With MACE-MPA-0 (machine-learned potential), we obtain for AgInOS (R3m, #160) a lowest optical phonon at the zone centre (negative if imaginary) of 46.56 cm⁻¹.